Computed values

Q: What does r²SCAN give for the (11-20) surface plane of CaCuP (P6_3/mmc) (thickness t = 4.0 Å)?
A: The mean nearest-neighbour distance is 2.402 angstrom, the height difference between the highest and lowest nuclei in the film is 1.853 angstrom and the shortest interatomic contact is 2.204 angstrom.

Task: estimate the LDA result for a two-dimensional crystal of ordered W0.5Mo0.5SSe (Cm) (2L) (remark: doubtful).
Answer: IP 5.45 eV

Q: What does SevenNet-l3i5 (machine-learned potential) give for MnCoBi2Sb2 (Pm)?
A: The V/N is 23.3 A^3/atom.

Q: What does r²SCAN give for Pt6Li6Zn2SnGe (Fmm2)?
A: The D(E) averaged from about 0.4 eV below to about 0.4 eV above E_F is 0.364 states/eV per atom.